Computed values

The (100) facet of CeTeCl (P4/nmm, #129) (4.4 Å thick film) was studied in PBEsol+SOC, where its density of states N(E) averaged over approximately EF ± 0.2 eV equals 2.958 states/eV per atom, its maximum local spin moment equals 0.923 μ_B and its largest orbital moment magnitude on any atom equals 1.156 μ_B.
The (10-11) facet of Ti7Ni6 (R-3m, #166) (12.3 Å thick film) was studied in HSE, where its density of states N(E) averaged over approximately EF ± 0.2 eV equals 0.787 states/eV per atom.
Within r2SCAN+D3(BJ), the (10-10) facet of SrCu3Si2 (P63/mmc, #194) (10.4 Å thick film) is found to have a density of states N(E) averaged over approximately EF ± 0.2 eV of 0.330 states/eV per atom.
The (010) facet of W2Mo (Cmcm, #63) (13.3 Å thick film) was studied in r²SCAN, where its density of states N(E) averaged over approximately EF ± 0.2 eV equals 0.612 states/eV per atom.